First-principles data

Task: estimate the r2SCAN result for La6N3S4Br in Pnma.
Answer: hole effective mass along the b axis 0.92 m₀ and effective mass of holes in the a direction 7.5 m₀

Q: What does r2SCAN give for BaTi4O9 (barium tetratitanate) in #59?
A: The effective mass of holes in the a direction is 3.1 m₀, the hole effective mass along [001] is 6.7 m₀ and the hole effective mass along the b axis is 27 m₀.

Task: estimate the r²SCAN+rVV10 result for Fr2Te5 in #12.
Answer: hole effective mass along the b axis 0.29 m₀, hole effective mass at 10° from the normal to the ab plane 0.51 m₀ and hole effective mass at 10 degrees from the crystallographic a direction 1.1 m₀

Task: estimate the r²SCAN+rVV10 result for In2Te5 in I4/m.
Answer: ab-plane hole mass 0.34 m₀ and hole effective mass along [001] 2.9 m₀

Task: estimate the r2SCAN result for La2ONBr in #12.
Answer: hole effective mass along the b axis 0.97 m₀, effective mass of holes in the a direction 3.2 m₀ and out-of-plane hole effective mass (⊥ ab) 24 m₀

Task: estimate the r²SCAN+rVV10 result for C12H9Cl3N2Sn in #2.
Answer: hole effective mass at 5° from the a* axis 2.2 m₀ and hole effective mass at 5° from [011] 2.5 m₀

Q: What does r2SCAN give for LiRhF6 in #148?
A: The ab-plane hole mass is 33 m₀ and the hole effective mass along [001] is 26 m₀.

Task: estimate the r2SCAN result for BaPbF6 (barium hexafluoroplumbate) in #148.
Answer: ab-plane hole mass 7.3 m₀ and hole effective mass along [001] 34 m₀

Task: estimate the r²SCAN+rVV10 result for VSe2 (vanadium diselenide) in #42.
Answer: hole effective mass along the b axis 1.3 m₀, effective mass of holes in the a direction 1.5 m₀ and hole effective mass along [001] 2.5 m₀

Q: What does r²SCAN+rVV10 give for SbH3SO4F6 in #2?
A: The hole effective mass at 30 degrees from the crystallographic a direction is 37 m₀.

Task: estimate the r2SCAN result for BiZr3F15 in #2.
Answer: hole effective mass at 15° from [1−10] 4.1 m₀ and hole effective mass at 15° from [110] 5.9 m₀

Q: What does r²SCAN+rVV10 give for C7H3Cl2NO in #2?
A: The hole effective mass at 4 degrees from the crystallographic a direction is 3.8 m₀ and the effective mass of holes at 9° to the ac-plane normal is 11 m₀.

Task: estimate the r²SCAN+U result for MgCoO3 in P-1.
Answer: hole effective mass at 15° from the a* axis 1.9 m₀, effective mass of holes at 20° to the ac-plane normal 3.7 m₀ and mh* (5° from c) 8.3 m₀

Q: What does r2SCAN give for La3IO8 in #63?
A: The hole effective mass along the b axis is 1.6 m₀, the effective mass of holes in the a direction is 2.6 m₀ and the hole effective mass along [001] is 5.9 m₀.

Task: estimate the r2SCAN result for Fr4PtS in #123.
Answer: ab-plane hole mass 5.2 m₀ and hole effective mass along [001] 13 m₀

Task: estimate the r²SCAN+U result for C-type vanadium(III) metaphosphate in #9.
Answer: hole effective mass at 6° from the a* axis 4.6 m₀ and mh* (6° from c) 34 m₀

Task: estimate the r²SCAN+rVV10 result for Cs4Pr3BiS8 in #166.
Answer: ab-plane hole mass 1.0 m₀ and hole effective mass along [001] 4.2 m₀

Task: estimate the r²SCAN+rVV10 result for Ba2TeSe in #160.
Answer: ab-plane hole mass 1.6 m₀ and hole effective mass along [001] 0.30 m₀

Q: What does r2SCAN give for RbGaBP2O8(OH) in #14?
A: The hole effective mass along [001] is 2.2 m₀.

Q: What does r²SCAN+rVV10 give for Ba2GaSbS5 in #62?
A: The hole effective mass along the b axis is 0.69 m₀, the effective mass of holes in the a direction is 5.3 m₀ and the hole effective mass along [001] is 13 m₀.

Q: What does r²SCAN+U give for NiTeO4 in P21/c?
A: The hole effective mass along the b axis is 3.5 m₀, the mh* (9° from c) is 7.8 m₀ and the hole effective mass at 9° from the a* axis is 28 m₀.

Task: estimate the r2SCAN result for Nd2(C2O4)(HPO3)2·4H2O in #2.
Answer: mh* (4° from c) 6.8 m₀

Q: What does r²SCAN+rVV10 give for C28H22N2O18Sm2 in #2?
A: The hole effective mass at 6° from [1−11] is 2.8 m₀, the effective mass of holes at 24° to the b-axis is 14 m₀ and the hole effective mass at 27° from [10−1] is 44 m₀.

Q: What does r2SCAN give for AgV2O6 in #2?
A: The mh* (17° from c) is 0.56 m₀, the effective mass of holes at 17° to the ac-plane normal is 3.8 m₀ and the hole effective mass at 6 degrees from the crystallographic a direction is 8.6 m₀.